Simulation summary

Q: What does DFT (r2SCAN) give for Rb3K2IO6 (space group C2/m)?
A: The elastic constant (C11) is 78.8 GPa, the elastic constant (C12) is 28.0 GPa, the elastic constant (C13) is 22.5 GPa, the elastic constant (C22) is 74.6 GPa, the elastic constant (C23) is 10.6 GPa and the elastic constant (C33) is 90.6 GPa.